Computed values

When Sc8C4O (R-3m) is calculated with r²SCAN, the nearest-neighbour Sc–C distance is 2.27 Å and the nearest-neighbour Sc–O distance is 2.36 Å.
When Co2InNp2 (P4/mbm, no. 127) is calculated with r²SCAN, the nearest-neighbour Np–Co distance is 2.74 Å and the nearest-neighbour Co–In distance is 2.96 Å.